compound  space group  functional  result
Y3Cl7  P3m1  r²SCAN+D4  exfoliation energy 7.4 meV/Å²
Cs2Rb2(N3)3Br  Pn-3  HSE06  calculated least direct gap 5.00 eV